tetragonal barium titanate, point defect C_Ba, chemical potentials referenced to the elemental phases by rev-vdW-DF2 with HSE06 band edges (remark: the perfect host is probably unstable at 0 K; not checked against measurements) → formation energy with Fermi level in mid gap 5.99 eV, most stable charge with Fermi level in mid gap 2 e
tetragonal hafnium oxide, point defect Al_Hf, chemical potentials referenced to the elemental phases by DFT-HSE06 (remark: a hybrid suits this metal reservoir poorly; not checked against measurements) → formation energy with Fermi level in mid gap 2.76 eV, most stable charge with Fermi level in mid gap -1 e, formation energy with Fermi level at valence band top (charge +1) 2.90 eV, formation energy with Fermi level at valence band top (charge -1) 5.92 eV
c-silicon, point defect Au_Si, chemical potentials referenced to the elemental phases by rev-vdW-DF2 with HSE06 band edges (remark: not checked against measurements) → formation energy with Fermi level in mid gap 1.61 eV, most stable charge with Fermi level in mid gap 0.00 e
InAl7N8 [No. 8], point defect Gd_In, ordered alloy, chemical potentials referenced to the elemental phases by r2SCAN with HSE06 band edges (remark: the guest's 4f shell is frozen; not checked against measurements) → formation energy with Fermi level in mid gap -1.53 eV, most stable charge with Fermi level in mid gap 0.00 e
cubic scandium oxide, point defect F_O, chemical potentials referenced to the elemental phases by DFT-HSE06 (remark: not checked against measurements) → formation energy with Fermi level in mid gap -1.06 eV, most stable charge with Fermi level in mid gap 1 e, formation energy with Fermi level at valence band top (charge +1) -3.92 eV, formation energy with Fermi level at valence band top (charge 0) 1.47 eV, formation energy with Fermi level at valence band top (charge -1) 6.98 eV
α-quartz germanium dioxide [No. 152], point defect Li_i, chemical potentials referenced to the elemental phases by r2SCAN with HSE06 band edges (remark: a lower state may be missing; not checked against measurements) → formation energy with Fermi level in mid gap -3.31 eV, most stable charge with Fermi level in mid gap 1 e
hexagonal lanthanum oxide, point defect Zn_i, under the most favourable growth conditions for the dopant, Δμ_Zn = 0 eV relative to the elemental phase by r2SCAN with HSE06 band edges (remark: a lower state may be missing; not checked against measurements) → formation energy with Fermi level in mid gap 2.33 eV
monoclinic arsenic triselenide, point defect F_Se, at the 4e position coordinated by 2 As atoms, mean bond length 2.41 Å, using elemental reservoirs by r2SCAN+rVV10 with HSE06 band edges (remark: not checked against measurements) → formation energy with Fermi level in mid gap -1.72 eV, most stable charge with Fermi level in mid gap 0.00 e
2H-molybdenum diselenide [No. 194], point defect In_Mo, chemical potentials referenced to the elemental phases by rev-vdW-DF2 with HSE06 band edges (remark: not checked against measurements) → formation energy with Fermi level in mid gap 4.20 eV, most stable charge with Fermi level in mid gap -1 e
ZrO2 [P42/nmc], Ag on Zr's site, with the pure elements as reservoirs by rev-vdW-DF2 with HSE06 band edges (remark: not checked against measurements) → formation energy with Fermi level in mid gap 10.32 eV, most stable charge with Fermi level in mid gap -3 e
ZB indium arsenide, point defect Li_In, chemical potentials referenced to the elemental phases by DFT-HSE06 (remark: not checked against measurements) → formation energy with Fermi level in mid gap 1.45 eV, most stable charge with Fermi level in mid gap -2 e, formation energy with Fermi level at valence band top (charge -2) 1.87 eV
cristobalite-like germanium diselenide [No. 122], point defect Br_Se, chemical potentials referenced to the elemental phases by rev-vdW-DF2 with HSE06 band edges (remark: not checked against measurements) → formation energy with Fermi level in mid gap 0.38 eV, most stable charge with Fermi level in mid gap 1 e
3C-silicon carbide [No. 216], point defect H_i, chemical potentials referenced to the elemental phases by rev-vdW-DF2 with HSE06 band edges (remark: not checked against measurements) → formation energy with Fermi level in mid gap 1.70 eV, most stable charge with Fermi level in mid gap 1 e
indium gallium zinc oxide [No. 160], point defect Fe_i, chemical potentials referenced to the elemental phases by r2SCAN with HSE06 band edges (remark: a lower state may be missing; the guest may have taken a host atom's site; an unsure finite-size correction; not checked against measurements) → formation energy with Fermi level in mid gap -0.38 eV, most stable charge with Fermi level in mid gap 3 e
zincblende indium antimonide, point defect As_Sb, chemical potentials referenced to the elemental phases by rev-vdW-DF2 with HSE06 band edges (remark: an unsure finite-size correction; not checked against measurements) → formation energy with Fermi level in mid gap -0.28 eV, most stable charge with Fermi level in mid gap 0.00 e
disilicon dinitride oxide [No. 36], point defect W_Si, chemical potentials referenced to the elemental phases by rev-vdW-DF2 with HSE06 band edges (remark: not checked against measurements) → formation energy with Fermi level in mid gap 5.32 eV, most stable charge with Fermi level in mid gap 0.00 e
Pb2ZrTiO6 [R3m], Nb on Zr's site, with the pure elements as reservoirs by rev-vdW-DF2 with HSE06 band edges (remark: not checked against measurements) → formation energy with Fermi level in mid gap 1.29 eV, most stable charge with Fermi level in mid gap 1 e
GeSi3 [No. 115], point defect Ru_i, ordered alloy, chemical potentials referenced to the elemental phases by r2SCAN with HSE06 band edges (remark: a lower state may be missing; not checked against measurements) → formation energy with Fermi level in mid gap 1.79 eV, most stable charge with Fermi level in mid gap 0.00 e
cuprite (cuprous oxide), point defect Ga_Cu, chemical potentials referenced to the elemental phases by rev-vdW-DF2 with HSE06 band edges (remark: not checked against measurements) → formation energy with Fermi level in mid gap -0.02 eV, most stable charge with Fermi level in mid gap 0.00 e
diamond-cubic Ge [Fd-3m], interstitial Cu, with the pure elements as reservoirs by DFT-HSE06 (remark: an unsure finite-size correction; a lower state may be missing; not checked against measurements) → formation energy with Fermi level in mid gap 1.70 eV, most stable charge with Fermi level in mid gap 1 e, formation energy with Fermi level at valence band top (charge +1) 1.32 eV
ZB indium phosphide, point defect Bi_P, chemical potentials referenced to the elemental phases by r2SCAN+rVV10 with HSE06 band edges (remark: not checked against measurements) → formation energy with Fermi level in mid gap 1.24 eV, most stable charge with Fermi level in mid gap 0.00 e
Aurivillius-phase strontium bismuth tantalate [No. 36], point defect Sn_Bi, chemical potentials referenced to the elemental phases by rev-vdW-DF2 with HSE06 band edges (remark: not checked against measurements) → formation energy with Fermi level in mid gap 0.05 eV, most stable charge with Fermi level in mid gap 1 e
magnesium aluminate spinel, point defect As_Mg, chemical potentials referenced to the elemental phases by r2SCAN with HSE06 band edges (remark: not checked against measurements) → formation energy with Fermi level in mid gap 6.77 eV, most stable charge with Fermi level in mid gap 1 e
cubic strontium titanate [No. 221], point defect Zr_Ti, chemical potentials referenced to the elemental phases by DFT-HSE06 (remark: a hybrid suits this metal reservoir poorly; not checked against measurements) → formation energy with Fermi level in mid gap -0.38 eV, most stable charge with Fermi level in mid gap 0.00 e, formation energy with Fermi level at valence band top (charge 0) -0.38 eV
zincblende aluminum arsenide, point defect H_As, chemical potentials referenced to the elemental phases by r2SCAN with HSE06 band edges (remark: not checked against measurements) → formation energy with Fermi level in mid gap 3.89 eV, most stable charge with Fermi level in mid gap 0.00 e
HfSiO4 [I41/amd], Sn on Hf's site, with the pure elements as reservoirs by r2SCAN with HSE06 band edges (remark: not checked against measurements) → formation energy with Fermi level in mid gap 6.86 eV, most stable charge with Fermi level in mid gap 0.00 e
WO3 [P21/c], C on W's site, with the pure elements as reservoirs by rev-vdW-DF2 with HSE06 band edges (remark: not checked against measurements) → formation energy with Fermi level in mid gap 7.24 eV, most stable charge with Fermi level in mid gap 2 e
tantalum(V) nitride [No. 63], point defect F_i, chemical potentials referenced to the elemental phases by r2SCAN with HSE06 band edges (remark: a lower state may be missing; the guest may have taken a host atom's site; not checked against measurements) → formation energy with Fermi level in mid gap -2.07 eV, most stable charge with Fermi level in mid gap 1 e
anatase titanium dioxide, point defect As_Ti, chemical potentials referenced to the elemental phases by r2SCAN with HSE06 band edges (remark: not checked against measurements) → formation energy with Fermi level in mid gap 5.68 eV, most stable charge with Fermi level in mid gap 1 e
wurtzite ZnO [P63mc], Re on Zn's site, with the pure elements as reservoirs by r2SCAN with HSE06 band edges (remark: an unsure finite-size correction; not checked against measurements) → formation energy with Fermi level in mid gap 1.50 eV, most stable charge with Fermi level in mid gap 3 e
2H-tungsten disulfide [No. 194], point defect Co_W, chemical potentials referenced to the elemental phases by r2SCAN+rVV10 with HSE06 band edges (remark: not checked against measurements) → formation energy with Fermi level in mid gap 3.93 eV, most stable charge with Fermi level in mid gap -1 e
HZO [No. 65], point defect Bi_Hf, chemical potentials referenced to the elemental phases by rev-vdW-DF2 with HSE06 band edges (remark: not checked against measurements) → formation energy with Fermi level in mid gap 7.47 eV, most stable charge with Fermi level in mid gap -1 e